DFT results

Within derived from HSE06, and from the study of self-trapping (r2SCAN, with the carrier's self-interaction removed), with any spin-orbit correction, Ca3MoO6 (R-3) is found to have a computed band gap (including any spin-orbit correction) minus the self-trapped electron level depth of 2.56 eV.
Within RPBE, the (0001) facet of Li₆Zn₂P (P-3m1, #164) is found to have a RPBE adsorption energy of N of -0.50 eV.
The (001) facet of Tl₄SeCl₂ (I-42d, #122) was studied in r2SCAN+rVV10 (remark: perhaps lowered by a distortion), where its surface formation energy equals 0.28 J m⁻².
InAl₃Sb₄ (Pmm2, #25) was studied in r2SCAN+rVV10, where its net magnetic moment μ equals 0.00 μB per atom.
Sc2HgB3 (P-3m1) was studied in r2SCAN+rVV10, where its density ρ equals 6.96 g cm⁻³, its atomization energy per atom equals 5.43 eV atom⁻¹ and its Fermi-level density of states equals 0.441 per eV per atom.
Within HSE06 hybrid DFT, LaSiBO5 (P21/c) is found to have a computed direct band gap of 7.01 eV, a density ρ of 4.60 g cm⁻³ and an E_compound − E_competing phases of 31 meV/atom.
Within HSE06 hybrid DFT, Li₄MgO₃ (Pbcn, #60) is found to have a computed band gap of 6.07 eV.
Within r2SCAN meta-GGA, V₁₄N₁₅ (P-6m2, #187) is found to have a shear modulus of 264 GPa and a Young's modulus of 633 GPa.
Within r2SCAN meta-GGA, La2MgSi2 (Immm) is found to have a computed band gap of 0.00 eV.
Within HSE06 hybrid DFT, PtSb₂(PO₄)₂(P₂O₇)₂ (R-3, #148) is found to have a computed direct band gap of 2.64 eV.
Within r2SCAN meta-GGA, W2Ru5GeB2 (P4/mbm) is found to have an E_f of -0.28 eV atom⁻¹.
beta-Ga₂O₃ (C2/m, #12) was studied in r2SCAN meta-GGA, where its area-weighted mean surface energy from the Wulff construction equals 0.94 J m⁻², its area fraction of the dominant facet family in the Wulff shape equals 42 %, its flatness of the Wulff construction equals 1.49, its equilibrium crystal shape (ECS) elongation equals 1.29, its sphericity of the equilibrium crystal shape equals 0.82 and its formation energy of a 5 nm nanoparticle equals -1.997 eV atom⁻¹.